At the transition-state theory on optB88-vdW//r²SCAN+rVV10 level, the reaction [C2H5S]* + Mo(CO)6 → [C2H5S]Mo(CO)5* + CO at a full inhibitor layer of diethyl sulfide (bound by Et2S → C2H5S* + C2H5*; 2.2 per nm²), less one molecule per cell, on TiN(100) (clean surface) (1.78 nm² slab cell, gas phase at 10 Pa) (remark: not checked against measurements; an unconfirmed saddle; with estimated vibrations) shows a log10 of the site-normalized net reaction rate in s⁻¹ at 150 °C, with competing channels neglected of -1.9, a log10 of the site-normalized net reaction rate in s⁻¹ at 250 °C, with competing channels neglected of -1.9 and a log10 of the site-normalized net reaction rate in s⁻¹ at 350 °C, with competing channels neglected of -1.9. According to r²SCAN+rVV10, HfCl4 adsorbed on a full inhibitor layer of pyridine (bound by pyridine → C5H4N* + H*; 2.0 per nm²) on amorphous MoO3 with 4.1 OH per nm² (a model of molybdenum's native oxide) (1.46 nm² cell) (remark: not checked against measurements; its electronic state is in doubt; one patch of a glass that a learned potential made) has a molecular adsorption energy (negative if bound) of -2.01 eV. At the transition-state theory on rev-vdW-DF2//r²SCAN+rVV10 level, W(CO)6 adsorbed on a full inhibitor layer of (dimethylamino)trimethylsilane (bound by SiMe3(NMe2) → SiC5H14N* + ½ H2; 2.0 per nm²) on clean W(110) surface (1.48 nm² slab cell, gas phase at 10 Pa) (remark: not checked against measurements; with estimated vibrations) shows a log10 θ$_{mol}$,eq (fractional, non-reactive) at 250 °C of -9.9. According to r²SCAN+rVV10, (cyclopentadienyl)trimethoxohafnium adsorbed on a full inhibitor layer of aniline (bound by aniline + OH* → C6H6N* + H2O; 4.2 per nm²), less one molecule per cell, on amorphous HfO$_2$ surface with an OH density of 6.7 nm⁻² (simulation cell cross-section 1.19 nm²) (remark: not checked against measurements; it binds more strongly between the inhibitors; one patch of a glass that a learned potential made) has a molecular adsorption energy (negative if bound) of -0.98 eV. At the optB88-vdW//r²SCAN+rVV10 level, the reaction MoCl5 → MoCl4* + Cl* at a full inhibitor layer of pinacolborane (bound by HBpin + H* → BC6H12O2* + H2; 2.7 per nm²), less one molecule per cell, on amorphous Al2O3 with 7.2 OH per nm² (1.11 nm² cell) (remark: not checked against measurements; one patch of a glass that a learned potential made; the slab has a lower form) shows a ΔE, separated reactants → adsorbed products of -0.91 eV. At the transition-state theory on optB88-vdW//r²SCAN+rVV10 level, the reaction Si2Cl6 → Si2Cl5* + Cl* at a full inhibitor layer of aniline (bound by aniline → C6H6N* + ½ H2; 5.4 per nm²) on clean Cu(111) surface (1.48 nm² slab cell, gas phase at 10 Pa) (remark: not checked against measurements; a surface atom is drawn up, over an unknown barrier; from a constrained structure, not a true saddle; its electronic state is in doubt; with estimated vibrations) shows a lg(k/s⁻¹) for the reaction starting from the adsorbed state, 400 °C of -15.2. At the HSE06-D3(BJ)//r²SCAN+rVV10 level, the reaction MoOCl(μ-O)* + H2 → MoHO(μ-O)* + HCl on Si(100)-(2×1), with one H on each dimer atom, carrying the product of Si-H* + MoO2Cl2 → Si-MoO2Cl* + HCl (with one of its O inserted into a bond of the surface) (1.18 nm² cell) (remark: not checked against measurements; a barrierless path may exist; a lower path may exist; a spin crossing wasn't calculated; the precursor's own reaction is doubtful) shows an activation barrier relative to the adsorbed state of 1.36 eV. According to optB88-vdW//r²SCAN+rVV10, HfCl4 adsorbed on a full inhibitor layer of aniline (bound by aniline → C6H6N* + ½ H2; 3.4 per nm²), less one molecule per cell, on bare WC(0001), ending in W (0.88 nm² cell) (remark: not checked against measurements; the layer has a lower form) has a molecular adsorption energy (negative if bound) of -1.72 eV.